Relaxed structures from a DFT study of a Si vacancy near the interface of nitrided SiO2 on Si0.75Ge0.25(110) strained to Si

They can include metastable forms and reference structures, such as a clean host or a free molecule. Learned potentials proposed many of the starting structures, and made any amorphous part.

A periodic cell (Ge48H8N16O136Si261, charge -2), relaxed in HSE06:
469
Lattice="10.8886 11.5491 0 -10.8886 11.5491 0 -0.7137 -0.4219 31.6983" pbc="T T T"
Si 1.349 7.781 0.531
Si 1.356 19.333 0.527
Si 2.517 5.646 0.691
Si 2.522 17.199 0.694
Si -2.909 5.505 0.948
Si -4.177 7.487 0.93
Si 6.707 7.49 0.925
Si -8.065 9.546 0.893
Si 2.821 9.54 0.897
Si -4.343 11.33 0.943
Si 6.549 11.329 0.942
Si -3.14 13.316 0.873
Si 7.753 13.315 0.872
Si -2.917 17.057 0.949
Si 7.977 9.452 1.047
Si -9.632 11.356 1.01
Si 1.259 11.354 1.014
Si 1.077 3.85 1.117
Si -2.916 9.453 1.057
Si -8.524 13.439 1.088
Si 2.36 13.442 1.089
Si 1.075 15.406 1.111
Si -4.374 15.248 1.163
Si 6.52 15.247 1.164
Ge -0.081 7.605 2.64
Ge -0.081 19.156 2.628
Si -1.573 1.778 2.724
Si -1.574 13.327 2.723
Si 3.78 5.72 2.756
Si -1.559 17.242 2.846
Si 3.788 17.269 2.754
Si -1.556 5.69 2.851
Ge -5.566 7.53 2.885
Ge 5.316 7.531 2.878
Si -6.918 9.493 2.906
Si -1.527 9.512 2.926
Si 3.965 9.493 2.91
Si -5.653 11.423 2.897
Si -0.161 11.421 2.906
Si 5.233 11.423 2.892
Si 10.727 11.422 2.902
Si 3.798 13.29 2.949
Si -1.527 21.062 2.916
Si -0.283 3.749 2.971
Si -7.09 13.288 2.95
Ge -5.783 15.292 3.02
Si -0.287 15.3 2.962
Ge 5.112 15.291 3.024
Si 2.511 5.669 4.748
Si -2.929 13.352 4.694
Si 7.962 13.351 4.696
Si 2.51 17.219 4.735
Si 1.146 19.112 4.739
Si 1.156 3.751 4.826
Si -2.884 5.676 4.809
Si 1.146 7.561 4.754
Ge -8.357 9.491 4.816
Ge 2.53 9.491 4.823
Si -4.287 11.452 4.808
Si 6.598 11.455 4.804
Si -4.251 15.298 4.849
Si 1.154 15.301 4.814
Si -2.891 17.228 4.799
Si -4.267 7.546 4.878
Si 6.613 7.547 4.87
Ge -2.899 9.499 4.877
Ge 7.982 9.499 4.862
Si -9.787 11.404 4.868
Si 1.101 11.405 4.873
Ge -8.406 13.327 4.907
Ge 2.481 13.329 4.904
Si 6.641 15.298 4.856
Ge -1.591 1.78 6.705
Si 3.896 5.648 6.695
Si -1.545 5.686 6.741
Si -0.183 7.588 6.731
Ge -1.594 13.326 6.703
Si -1.554 17.24 6.729
Si 3.903 17.199 6.673
Si -0.192 19.141 6.705
Ge -0.165 3.749 6.801
Si -5.635 7.573 6.779
Si 5.246 7.572 6.772
Si -6.97 9.5 6.779
Si -1.551 9.483 6.844
Si 3.915 9.501 6.786
Si -5.586 11.4 6.783
Si -0.212 11.387 6.792
Si 5.297 11.403 6.778
Si -5.587 15.308 6.772
Ge -0.176 15.303 6.782
Si 5.304 15.309 6.779
Si -1.561 21.036 6.826
Si -0.214 22.935 6.785
Ge -6.957 13.354 6.854
Ge 3.928 13.358 6.852
Ge -2.905 5.666 8.703
Ge 2.552 5.652 8.699
Si -4.3 7.601 8.727
Si 1.164 7.596 8.686
Si 6.574 7.603 8.719
Si -8.325 9.477 8.702
Si 2.561 9.476 8.713
Si 7.972 9.494 8.744
Ge -9.714 11.422 8.728
Si -4.253 11.404 8.728
Ge 1.173 11.419 8.738
Si 6.627 11.416 8.722
Si -2.93 13.338 8.699
Si 7.963 13.341 8.702
Si -4.277 15.257 8.699
Si 1.174 15.256 8.746
Si 6.619 15.262 8.709
Ge -2.921 17.215 8.687
Ge 2.543 17.207 8.655
Si 1.158 19.153 8.652
Si 1.184 3.701 8.77
Si -2.899 9.488 8.77
Si -8.335 13.36 8.799
Si 2.541 13.369 8.792
Si -1.557 1.795 10.631
Si -1.565 13.33 10.63
Ge -5.642 15.275 10.648
Si 3.906 17.238 10.617
Si -0.159 19.176 10.621
Si -0.148 3.677 10.694
Ge -1.485 5.655 10.686
Si 3.89 5.677 10.685
Si -5.622 7.584 10.667
Si -0.124 7.615 10.681
Si 5.243 7.577 10.651
Si -7.021 9.456 10.663
Si -1.53 9.488 10.696
Si 3.857 9.461 10.674
Si -11.092 11.424 10.679
Ge -5.623 11.392 10.712
Si -0.202 11.418 10.694
Ge 5.239 11.41 10.696
Si -7.023 13.334 10.736
Si 3.856 13.353 10.725
Si -0.176 15.226 10.655
Ge 5.258 15.282 10.668
Ge -1.511 17.208 10.674
Si -1.55 21.06 10.66
Si -2.935 13.337 12.546
Ge 2.492 17.219 12.538
Si 1.174 3.701 12.636
Si -4.289 7.583 12.609
Si 6.55 7.598 12.588
Si -8.356 9.508 12.597
Si 2.545 9.499 12.628
Ge 7.967 9.498 12.627
Si -9.707 11.421 12.584
Si 1.187 11.41 12.598
Si 7.981 13.342 12.557
Si -4.299 15.225 12.6
Si 1.151 15.233 12.587
Si 6.639 15.242 12.611
Ge -2.961 17.203 12.638
Si 1.125 19.178 12.593
Ge 2.579 5.648 12.694
Ge -2.886 5.657 12.685
Si 1.184 7.585 12.653
Ge -2.829 9.46 12.718
Si -4.242 11.412 12.697
Si 6.611 11.459 12.671
Si -8.351 13.33 12.676
Si 2.532 13.327 12.668
Si -5.716 15.281 14.443
Ge -1.55 1.831 14.519
Si -5.613 7.649 14.531
Si 5.227 7.568 14.493
Si 3.933 9.529 14.54
Si -6.974 9.559 14.513
Ge -11.079 11.378 14.537
Ge -1.618 13.338 14.526
Si 5.249 15.215 14.489
Si -0.246 15.286 14.468
Ge 3.949 17.204 14.49
Si -0.237 19.13 14.528
Si -0.107 3.733 14.6
Si -1.452 5.634 14.611
Si -5.596 11.442 14.639
Ge -0.167 11.387 14.568
Si 5.294 11.42 14.643
Si -7.019 13.326 14.636
Si 3.884 13.309 14.618
Si -1.574 17.205 14.582
Si -1.589 21.029 14.611
Si 0.022 7.462 14.713
Si -1.421 9.38 14.708
Ge 3.776 5.65 14.877
Si 1.122 15.265 16.335
Si 1.379 3.953 16.394
Si -4.2 7.667 16.411
Si 6.612 7.684 16.377
Si -8.318 9.598 16.427
Si 6.558 15.249 16.399
Si -4.441 15.259 16.361
Si 2.497 17.142 16.356
Ge 1.276 19.165 16.38
Ge -2.95 5.652 16.496
Si 2.604 9.58 16.473
Si -9.799 11.406 16.536
Ge 7.938 13.334 16.515
Si -8.561 13.385 16.462
Ge -3.013 13.372 16.538
Si 2.436 13.356 16.502
Ge -3.044 17.202 16.499
Ge 1.684 7.352 16.643
Si -2.788 9.519 16.63
Si 8.044 9.513 16.608
Si 1.132 11.402 16.558
Si -4.295 11.348 16.652
Si 6.58 11.363 16.668
Si 3.473 5.834 17.846
Si 5.083 7.572 18.104
Si -5.994 15.385 18.101
Si -0.1 3.783 18.178
Si -5.673 7.593 18.182
Si 3.927 17.21 18.157
Si -1.41 5.703 18.29
Si 0.048 7.507 18.346
Si -0.166 15.343 18.26
Si 5.212 15.284 18.288
Si -1.464 17.269 18.266
Si -0.03 19.084 18.334
Si -1.526 1.913 18.406
Si -7.095 9.41 18.419
Si -7.238 13.326 18.372
Si -1.547 13.434 18.412
Si 3.749 13.355 18.438
Si -0.274 -0.051 18.499
Si 3.801 9.457 18.469
Si -5.835 11.482 18.505
Si -0.243 11.494 18.511
Si -1.378 9.383 18.57
Si 5.085 11.479 18.569
Si -1.432 20.962 18.551
O -4.923 15.718 19.357
O 0.9 3.986 19.497
O 3.171 5.897 19.514
O 0.93 15.563 19.493
O 6.316 15.568 19.516
H -2.375 1.948 19.632
O 5.842 7.349 19.553
O -8.148 8.93 19.617
H -2.374 13.504 19.648
O 3.196 17.421 19.62
O -4.956 7.489 19.658
O 2.716 8.989 19.65
O -10.236 11.779 19.835
O 0.704 11.822 19.819
O -1.811 5.937 19.902
O -1.825 17.483 19.887
N 0.636 18.678 19.946
O -2.306 20.629 19.919
N 0.629 7.135 19.996
O -2.231 9.047 19.95
O -5.291 11.975 20.034
O 5.632 12.014 20.091
N -7.785 12.931 20.052
N 3.149 12.996 20.102
Si 1.823 8.136 20.724
Si 1.847 19.648 20.703
Si -9.274 12.608 20.82
Si 1.646 12.639 20.832
Si -0.616 6.364 20.946
Si -0.621 17.931 20.91
Si -6.328 12.841 20.98
Si 4.601 12.881 21.041
Si -5.038 15.625 20.974
Si 1.013 3.935 21.101
Si 3.383 5.741 21.113
Si 5.856 7.129 21.141
Si 1.041 15.509 21.11
Si 5.983 15.614 21.104
Si -4.982 7.168 21.23
Si 3.441 17.267 21.212
O -6.018 14.396 21.273
O 4.927 14.435 21.343
Si -2.407 20.03 21.423
O 0.887 2.365 21.48
N -5.707 5.582 21.514
Si -2.346 8.487 21.468
O 0.887 13.94 21.472
N -5.782 17.126 21.489
O 2.473 4.483 21.575
O 1.078 9.29 21.602
O 2.501 16.015 21.637
O -3.519 18.876 21.603
O 1.104 20.804 21.572
O -3.478 7.361 21.707
O -3.645 15.124 21.69
N -0.242 4.903 21.811
N 2.802 7.209 21.845
N -0.217 16.493 21.791
O -3.578 3.583 21.917
O -1.077 7.585 21.926
N 2.819 18.746 21.87
O -1.109 19.158 21.863
O 5.128 8.325 21.976
O -5.752 8.328 22.07
O -8.928 11.691 22.098
O 1.971 11.718 22.11
O -2.605 9.803 22.351
O 8.217 9.766 22.35
O -2.69 12.512 22.421
O -6.254 12.204 22.465
O 4.65 12.245 22.523
O 8.218 12.47 22.527
Si -9.191 10.238 22.696
Si 1.723 10.26 22.709
Si -3.16 14.039 22.826
Si 3.815 8.157 22.901
Si -3.097 2.442 22.988
Si -7.092 8.159 22.952
O -7.813 9.574 23.228
O 3.113 9.584 23.184
Si 8.013 11.031 23.305
Si -2.841 11.1 23.257
Si -0.914 16.097 23.321
Si -0.898 4.519 23.36
O -1.813 14.731 23.425
O -1.725 3.111 23.558
Si -5.393 12.351 23.823
O -4.462 13.723 23.804
O -1.903 17.265 23.843
O -1.932 5.659 23.862
O -10.224 10.396 23.895
O -4.333 11.121 23.9
O 6.517 11.068 23.936
Si 5.5 12.333 23.893
O 6.475 13.672 23.945
O 0.742 10.421 23.952
O 0.442 4.49 24.287
O 0.409 15.989 24.27
O -6.673 7.607 24.424
O 4.253 7.621 24.376
O 9.044 10.842 24.529
O -1.787 10.971 24.47
O -4.17 6.841 24.728
O -4.146 18.413 24.72
Si -0.34 10.648 25.089
O 4.411 12.247 25.103
O -6.454 12.252 25.062
Si -2.748 17.71 25.149
Si -0.359 22.146 25.089
Si -2.765 6.148 25.159
Si 5.311 7.027 25.448
Si -5.593 7.011 25.472
O 0.746 6.836 25.625
Si 0.88 16.702 25.633
O 0.749 18.336 25.606
Si 0.893 5.203 25.651
O 0.03 0.375 25.939
O -6.138 5.569 25.896
O 4.762 5.59 25.886
O -1.889 7.278 25.906
O -1.874 18.816 25.935
H -3.053 5.017 26.05
O -0.302 9.318 26.023
O 0.051 11.953 25.971
O 2.352 16.163 26.047
H -3.041 16.552 26.002
O -0.241 20.829 26.031
O 2.364 4.665 26.063
Si -0.421 7.739 26.357
Si -0.391 19.253 26.362
O -5.852 10.187 26.522
O 5.023 10.181 26.539
Si -6.726 11.52 26.48
Si 4.142 11.508 26.515
O -0.246 4.759 26.714
O -0.261 16.271 26.699
Si 3.804 4.742 26.832
Si 3.788 16.259 26.827
O -5.374 7.777 26.896
O 5.522 7.782 26.882
O 2.63 11.042 26.925
O -8.24 11.057 26.9
O -6.233 14.924 27.062
O 4.644 14.896 27.06
Si -0.428 0.782 27.431
Si -0.425 12.332 27.463
Si -5.258 9.202 27.64
Si 5.631 9.195 27.646
O -1.911 11.69 27.608
O 8.978 11.689 27.603
O -0.446 2.363 27.687
O -6.19 12.443 27.679
O 4.681 12.422 27.718
O -0.439 13.908 27.738
O -3.725 9.651 27.891
O 7.162 9.65 27.894
O -0.311 7.506 27.956
O -0.26 19.02 27.959
Si -0.179 3.905 28.063
Si -0.192 15.461 28.075
O 3.546 5.368 28.308
Si -8.959 10.735 28.332
Si -6.044 13.904 28.306
Si 4.836 13.893 28.318
O 3.535 16.902 28.296
Si 1.915 10.718 28.358
O -10.247 11.69 28.472
O 0.63 11.674 28.506
O -9.374 9.195 28.601
O 1.505 9.176 28.613
Si -2.682 10.661 28.585
Si 8.211 10.659 28.581
O 1.279 4.123 28.702
O 1.257 15.714 28.717
O -1.255 4.515 29.103
O -6.078 9.234 29.066
O 4.812 9.219 29.074
O -1.283 16.074 29.096
Si 0.673 7.887 29.173
O 6.193 13.849 29.197
O -4.69 13.854 29.191
Si 0.706 19.447 29.175
Si 2.3 5.209 29.341
O -1.54 9.755 29.271
O -7.242 14.295 29.298
O 3.639 14.301 29.303
Si 2.305 16.772 29.349
O -1.532 21.3 29.26
O 1.695 6.686 29.457
O -7.907 11.061 29.537
O 1.749 18.268 29.483
O 2.972 11.041 29.557
O -3.464 11.557 29.674
O 7.432 11.554 29.675
O -2.298 2.392 30.002
O -2.298 13.941 30.018
Si -3.644 13.083 30.191
Si 7.249 13.081 30.19
Si -6.881 10.015 30.259
Si 4.009 9.999 30.268
Si -1.743 3.826 30.477
Si -1.752 15.383 30.477
N -0.098 8.045 30.721
H -8.184 12.547 30.727
H 2.709 12.545 30.733
N -0.085 19.599 30.714
Si -1.203 9.361 30.794
Si -1.196 20.909 30.785
N 2.64 4.66 30.931
Si -7.455 14.67 30.854
Si 3.433 14.672 30.86
N 2.645 16.213 30.936
O -2.782 4.801 31.237
O -5.899 10.87 31.208
O 4.992 10.864 31.208
O -2.793 16.354 31.237
O -7.766 9.082 31.253
O 3.131 9.063 31.266
O -0.506 3.473 31.425
H -5.78 7.111 31.434
H 5.11 7.111 31.425
N -8.26 13.295 31.407
N 2.627 13.296 31.41
O -0.502 15.048 31.415
O -2.588 8.953 31.487
O -0.549 10.674 31.492
O -6.013 14.915 31.515
O 4.876 14.912 31.52
O -2.582 20.499 31.476
O -0.547 22.224 31.484
